Simulation summary

Calculations on the reaction SiCl2(g) + Cl* → SiCl3* (insertion in a surface bond) at a surface Si atom on Cl/Si(110) (1.25 nm² cell) with transition-state theory on ωB97M-V//r2SCAN+rVV10 (remark: not checked against measurements; includes the strain of a crowded layer) yield a log10 of the rate constant of crossing the barrier in s⁻¹ (from the adsorbed state, 800 °C) of 4.3 and a log10 of the rate constant of crossing the barrier in s⁻¹ (from the adsorbed state, 1000 °C) of 5.4.